Calculated properties

Compound & Space group & Theory & Constant-volume specific heat capacity at 298 K [J g⁻¹ K⁻¹] \\
\hline
CaP$_2$N$_4$ & Cc & DFT-r2SCAN & 0.648 \\
MgGa$_2$TeO$_6$ & C2/c & DFT-r2SCAN & 0.485 \\
Mg$_2$Cr$_3$VS$_8$ & R$\bar{3}$m & DFT-r2SCAN & 0.597 \\
La3CuGeSe7 & P63 & r2SCAN+rVV10 & 0.259 \\
PtSnSe & Pca2$_1$ & DFT-r2SCAN & 0.182 \\
Cu$_2$SiS$_3$ & Cmc2$_1$ & DFT-r2SCAN & 0.518 \\
BaTiN2 & P4/nmm & DFT-r2SCAN & 0.370 \\
InMnLa$_3$S$_7$ & P6$_3$ & DFT-r2SCAN & 0.344 \\
monoclinic sodium metathioantimonite & C2/c & DFT-r2SCAN & 0.448 \\
2H-copper scandium oxide & P6$_3$/mmc & DFT-r2SCAN & 0.556 \\
rock-salt ScN & Fm-3m & DFT-r2SCAN & 0.635 \\
alpha-dibarium diphosphate & - & DFT-r2SCAN & 0.421 \\
Na3Cd2SbO6 & C2/m & DFT-r2SCAN & 0.484 \\
HfSe2 & R-3m & r2SCAN+rVV10 & 0.213 \\
YPSe$_2$S$_2$ & P$\bar{1}$ & r2SCAN+rVV10 & 0.388 \\
BaAuSF & Cmme & DFT-r2SCAN & 0.243 \\
NdOF & Pnma & DFT-r2SCAN & 0.355 \\
NiB$_2$S$_4$O$_{16}$ & C2/c & r2SCAN+U & 0.710 \\
YAgSeS & P2$_1$ & DFT-r2SCAN & 0.309 \\
AgInSnTe$_4$ & I$\bar{4}$ & r2SCAN+rVV10 & 0.200 \\
K$_2$ZnSiSe$_4$ & Fddd & r2SCAN+rVV10 & 0.384 \\
PbZrS3 & Pnma & DFT-r2SCAN & 0.293 \\
CuC$_2$O$_2$N$_2$H$_{10}$Cl$_2$ & P$\bar{1}$ & r2SCAN+rVV10 & 0.917 \\
Mg$_3$NF$_3$ & Pm$\bar{3}$m & DFT-r2SCAN & 0.963 \\